Simulation summary

Within r2SCAN, Th3P4-type trihafnium tetranitride is found to have a static dielectric constant ε_0 of 40.9. In experiments on Hf3N4 (amorphous), the static permittivity is 30 (film, grown by atomic layer deposition).
Within PBEsol, trigonal silver fulminate (AgCNO) is found to have a static dielectric constant ε_0 of 6.8.
Within r2SCAN, Al4GaInP6 in No. 156 is found to have a static dielectric constant ε_0 of 10.3.
Within r2SCAN+D3(BJ), ordered Sr0.25Ca0.75S in No. 123 (-0.75% axial strain in the [110] direction) is found to have a static dielectric constant ε_0 of 10.9.
Within r2SCAN, AlGe2O7Sc in No. 5 is found to have a static dielectric constant ε_0 of 15.0.
Ra2LaBiO6 in C2/m was studied in r2SCAN, where its static dielectric constant ε_0 equals 25.7.
ordered ZnSn0.5Si0.5Sb0.5P1.5 in No. 1 was studied in r2SCAN (remark: doubtful), where its static dielectric constant ε_0 equals 13.6.
Within r2SCAN, strontium hexafluoroplumbate(IV) in No. 148 (remark: doubtful: the cells may differ in a second way, such as a distortion that only some of them made, so their differences needn't come from the stated change) is found to have a static dielectric constant ε_0 of 5.1.
Within PBEsol, Ge3OSe5 in No. 1 (remark: doubtful) is found to have a static dielectric constant ε_0 of 15.7.
Within r2SCAN, AgAlC4N4 in P-43m is found to have a static dielectric constant ε_0 of 3.2.
ClI3MgRb2 in No. 71 was studied in r2SCAN, where its static dielectric constant ε_0 equals 9.1.
Within r2SCAN+D4, F8MgSrZn2 in No. 65 (ε_biax = +2.4% in the (001) plane) is found to have a static dielectric constant ε_0 of 9.8.
H2Li2OS in No. 31 was studied in N12, where its static dielectric constant ε_0 equals 6.5.
Within r2SCAN, cubic boron monoarsenide in No. 216 is found to have a static dielectric constant ε_0 of 9.4.
Within PBEsol, barium fluosilicate in No. 166 is found to have a static dielectric constant ε_0 of 8.7.
barium hexafluorostannate in No. 225 (+1.6% (001) biaxial strain, out-of-plane dimension fixed) was studied in r2SCAN, where its static dielectric constant ε_0 equals 4.7.
Cs2NaInH6 in Fm-3m (at 3 GPa) was studied in r2SCAN, where its static dielectric constant ε_0 equals 8.4.
Within PBEsol, Mg2O7Zn5 in No. 160 (remark: doubtful) is found to have a static dielectric constant ε_0 of 8.8.
Within r2SCAN, Ca2F8Sn in No. 12 ([010]–[001] shear strain: +1.5%) is found to have a static dielectric constant ε_0 of 7.1.
Within PBEsol, CaGe4O9 in C2 (+0.5% biaxial strain in the (010) plane) is found to have a static dielectric constant ε_0 of 14.3.
Within PBEsol, Sr6Sb2AsBr3 in C2/m (remark: doubtful) is found to have a static dielectric constant ε_0 of 14.6.
LiMgRhH6 in F-43m was studied in r2SCAN, where its static dielectric constant ε_0 equals 14.4.
La4N2S3 in C2/c (+1.5% uniaxial strain along [010]) was studied in r2SCAN, where its static dielectric constant ε_0 equals 21.0.
Within PBEsol, RbMgH2F in P4/mmm (+1.5% uniaxial strain along [110]) is found to have a static dielectric constant ε_0 of 8.7.
Li2AlBSe4 in I-4 was studied in PBEsol, where its static dielectric constant ε_0 equals 8.0.
Ca2MgH6 in P-3m1 was studied in PBEsol, where its static dielectric constant ε_0 equals 29.2.
Within PBEsol, ordered In0.2Al0.8As0.2P0.2Sb0.6 in No. 8 (remark: doubtful) is found to have a static dielectric constant ε_0 of 14.1.
Within PBEsol+D3(BJ), Cl6Rb2S in No. 225 (+0.5% axial strain in the [111] direction) is found to have a static dielectric constant ε_0 of 8.1.
CsRb2NbSe3Te in Cm was studied in PBEsol, where its static dielectric constant ε_0 equals 8.1.
Within PBEsol, NaKSeO4 in I-4 is found to have a static dielectric constant ε_0 of 4.6.
Within PBEsol, BiCl6MgRb in No. 149 is found to have a static dielectric constant ε_0 of 7.5.
Na2S2Se2SnZn in No. 5 was studied in r2SCAN, where its static dielectric constant ε_0 equals 7.4.